Simulation summary

Q: What does PBEsol give for TaNi6Ga in P4/mmm?
A: The calculated band gap is 0.00 eV.

Task: estimate the r2SCAN+rVV10 result for YZr4N4 in I4/m.
Answer: formation energy -1.81 eV per atom

Q: What does r2SCAN give for Hf3AlC2 MAX phase in P6_3/mmc?
A: The net magnetic moment is 0.00 μB per atom.

Q: What does the study of a molecule's splitting in DFT (r2SCAN, on a path from the gas that only a learned potential relaxed) give for the YNiSn (101) surface in Pnma (remark: on (101))?
A: The barrier to splitting gaseous H2S in r2SCAN is 0.00 eV.

Task: estimate the r2SCAN result for the Hf2OsRh (211) surface in Fm-3m.
Answer: work function 3.76 eV

Q: What does r2SCAN give for Ca4TiN4 in P-1?
A: The formation energy is -1.35 eV per atom.

Task: estimate the rVV10 result for CdI2-type ZrTe2.
Answer: mean surface energy of the equilibrium shape 0.41 J/m², share of the equilibrium shape on its main form of face 45 %, flatness of the equilibrium shape 2.43, elongation of the equilibrium shape 1, sphericity of the equilibrium shape 0.82 and formation energy of a 5 nm particle -0.714 eV per atom

Q: What does the study of adsorption in HSE06+D4 (starting from r2SCAN's structures) give for the Pt2Ag (203) surface in Pnma?
A: The adsorption energy of S by HSE06+D4 is -2.21 eV.

Q: What does r2SCAN with independent particles and HSE06's gap, at long wavelengths give for K2CaH4 in I4/mmm (gap: HSE06, wavelength: 589, thickness: 500)?
A: The long-wave refractive index by independent particles is 1.62 and the long-wave birefringence by independent particles is 0.012.

Task: estimate the evGW0 from r2SCAN result for Mg2ZnO3 in P-3m1.
Answer: least direct gap by evGW0 6.40 eV

Q: What does r2SCAN give for the (001) surface of Ca4Mg3 in I4/mmm?
A: The work function is 2.92 eV.

Task: estimate the r2SCAN result for the La27RhPt17 (101) surface in P1.
Answer: surface energy 0.82 J/m²